Computed values

La on Hf's site near the interface of monoclinic HfO2(001) on amorphous SiO2, interface 2 + 0.9 Å into m-HfO<sub>2</sub>, 7 oxygen neighbours; HISS (remark: one site in one model; a metastable level in HSE06; the same calculation in HSE06 missed its lab check); trap level E<sub>t</sub>(0/-1) above E<sub>V</sub> of monoclinic HfO<sub>2</sub> 2.04 eV